Hf_S point defect in suspended monolayer 2H-WS2 by hybrid DFT (HSE06) (remark: a lower bound, as the guest's own compounds aren't counted; not checked against measurements) -> formation energy when neutral (W-rich, with Hf from hcp Hf) 1.93 eV, formation energy when neutral (S-rich, with Hf from hcp Hf) 3.30 eV
alpha-gallium oxide, La dopant on a Ga site (LaGa) by DD-RSH-CAM -> zero phonon line (electron capture at charge +1) 4.27 eV, relaxation energy (electron capture at charge +1) 1.63 eV, mean phonon energy (electron capture at charge +1) 60 meV, lower bound on the Huang Rhys factor (electron capture at charge +1) 27.4, classical barrier to nonradiative capture (electron capture at charge +1) 1.06 eV, emission peak if radiative (electron capture at charge +1) 2.64 eV
dissociation of adsorbed SiHCl3 into adsorbed SiCl3 and H on Co/Si-terminated CoSi(100) with 7.7 preadsorbed O atoms per nm², 1.17 nm² surface supercell by r2SCAN+rVV10//rev-vdW-DF2 (remark: not checked against measurements; the surface itself rearranges; the energy of spin polarization is rev-vdW-DF2's; the layer rearranges into a lower form than its reference; an adsorbed state may be short-lived; it may split as it lands; the layer has a lower arrangement that the search missed; the slab's lower magnetic state isn't used) -> reaction energy (each species adsorbed separately) -1.58 eV
H_O in a-InZnO (In:Zn = 2:1), In–H configuration (1.74 Å), 2.68 Å between H and the closest O, charge state q = -1 by DFT (r2SCAN) (remark: a learned potential made the glass; this method's wavenumbers just missed their lab check) -> highest harmonic wavenumber of H 1668 cm-1, Bader charge of H -0.35 e
CH3CHCH adsorbed on Mo/Si-terminated tetragonal MoSi2(110) by optB88-vdW//rev-vdW-DF2 (remark: the same calculation in rev-vdW-DF2 missed its lab check) -> formation energy (against CH4(g) and H2(g)) 2.04 eV
gaseous WO2H, name: hydridodioxotungsten by ωB97X-D3(BJ) -> harmonic wavenumber (mode 1 of 6 in ascending order) 331 cm-1, harmonic wavenumber (mode 2 of 6 in ascending order) 464 cm-1, harmonic wavenumber (mode 3 of 6 in ascending order) 677 cm-1, harmonic wavenumber (mode 4 of 6 in ascending order) 1028 cm-1, harmonic wavenumber (mode 5 of 6 in ascending order) 1083 cm-1, harmonic wavenumber (mode 6 of 6 in ascending order) 1998 cm-1
a-InGaZnO (In:Ga:Zn = 2:1:1), O atom (bonded to 2 In, 1 Ga and 1 Zn; to 1 In, 1 Ga and 1 Zn without the defect; 3.88 Å from the defect) at interstitial H (charge -1; as H on metal; nearest metals In at 1.8 Å, Ga at 2.4 Å, In at 2.6 Å, In at 3.2 Å and Zn at 3.4 Å) by DFT (r2SCAN) (remark: not checked against measurements; a learned potential made the glass; usually not the lowest form at this charge; includes a lasting rearrangement of the glass; without the cell's charged background, about 0.2 eV higher per unit of positive charge; with the core hole its sign may differ) -> initial-state O 1s binding-energy shift (relative to its element's mean in the defect-free film) 0.12 eV, initial-state O 1s binding-energy shift (relative to the same atom without the defect) 0.38 eV
bare Si(001)-2×1 surface, reaction SiF4(g) → SiF3* + F* (dissociative adsorption; the two halves go to the two atoms of one dimer) at whichever two nearby dimer atoms give the lowest path (bare Si and bare Si), surface cell area 2.36 nm² by r2SCAN+rVV10 -> zero-point correction to the activation barrier (from the adsorbed state) -0.01 eV, zero-point correction to the transition-state energy (relative to the separated reactants) 0.00 eV, zero-point correction to the adsorption energy before reaction 0.01 eV, zero-point correction to the reaction energy (from the separated reactants to the product) 0.02 eV